First-principles data

- baddeleyite-type TaON: optB86b-vdW net spin moment 0.0 μB/atom
- Zr₂AgCd (space group P4mm, No. 99): r2SCAN meta-GGA modulus of elasticity in shear 42 GPa, E-modulus 111 GPa
- Sr₂VN₃(010) surface (space group C2/c, No. 15): r2SCAN meta-GGA surface energy 0.7 J m-2
- Y4Al2O (space group I4/mmm): r2SCAN meta-GGA Λ_50 at room temperature (phonon BTE, r2SCAN) 43.3 nm, Γ_4ph/Γ_total of heat-carrying phonons at room temperature (r2SCAN, BTE) 18.1 %
- Pt₄B₃ (space group C2/c, No. 15): r2SCAN meta-GGA calculated density 15.31 g/cc, decomposition energy ΔE_d (compound minus competing phases) 63 meV/atom, cohesive energy 6.06 eV/atom, N(E_F) 0.25 per eV per atom
- filled skutterudite NdFe₄Sb₁₂: r2SCAN meta-GGA V/N 23 Å³ per atom
- Mn₅Fe₄O₁₂ (space group P1̄, No. 2): r2SCAN+U MFP above which phonons contribute half of κ_L at room temperature from the Boltzmann transport equation with r²SCAN+U 91.1 nm, Γ_4ph/Γ_total of heat-carrying phonons at room temperature (r2SCAN+U, BTE) 4.0 %
- ScMoB4 (space group Immm): r2SCAN meta-GGA bulk modulus B_0 256 GPa